Task: estimate the r²SCAN+D3(BJ) result for C14H14F2N2OZn [P-1].
Answer: E_f -0.32 eV/atom

Q: What does r2SCAN give for Ba2GaNbO6 [P4/mmm] (under uniaxial strain of -1.6% in the [100] direction) (remark: doubtful)?
A: The electron effective mass is 0.45 m0.

Q: What does HSE06 give for SrAg4Ge3 [P4/mmm]?
A: The E_f is -0.12 eV/atom.

Task: estimate the PBEsol result for ZnIrF6 [P-31c].
Answer: average volume per atom 12.3 A^3/atom

Q: What does PBEsol give for kyanite (Al2SiO5) (biaxially strained by +2% in the (001) plane) (remark: doubtful: a label or description may not fit the structure that was computed)?
A: The theoretical bandgap energy is 5.28 eV.
In the lab, unstrained Al2SiO5 (kyanite, P-1) shows a band gap of 9.4 eV (300 K, normal-incidence specular reflectance).

Task: estimate the PBEsol result for CsGdO2 [P6_3/mmc] (biaxially strained by +1.5% in the (0001) plane).
Answer: magnetization M 1.75 Bohr magnetons per atom

Q: What does MACE-MPA-0 (machine-learned potential) give for AgCu3Ga3 [I4mm]?
A: The c11 is 89.15 GPa, the c12 is 96.22 GPa, the c13 is 89.35 GPa, the c33 is 110.5 GPa and the c44 is 38.70 GPa.

Q: What does HSEsol give for NS2 [P4_2nm]?
A: The theoretical minimum direct band gap is 2.279 eV.

Task: estimate the PBEsol result for Ag2SnP2 [P-3m1].
Answer: average volume per atom 19.1 A^3/atom

Task: estimate the r²SCAN+D3(BJ) result for monoclinic benzene (C6H6) [P21/c].
Answer: electron effective mass 1.42 m0

Q: What does r²SCAN+D3(BJ) give for C6Br4F8N2O6 [P-1]?
A: The theoretical minimum direct band gap is 3.382 eV.

Q: What does r2SCAN give for Ca6Cd2N [Fm-3m] ((111) in-plane biaxial strain of +1%, no out-of-plane cell relaxation)?
A: The density of states N(E) averaged over approximately EF ± 0.2 eV is 0.714 states/eV per atom, the E_strained − E_unstrained is 1.404 meV/atom and the average in-plane stress (tensile positive) is 0.774 GPa.